First-principles data

Mo2TiWS8 (#44), uniaxially strained by +1.6% along [001] by r2SCAN+D3(BJ) => a-axis lattice constant 3.182 Å, b-axis length 24.32 Å, c-axis lattice parameter 5.669 Å, mass per unit volume 5.149 g/cm³, nearest-neighbor distance averaged over all atoms 2.401 Å, shortest Mo–X distance (X in the first shell) 2.405 Å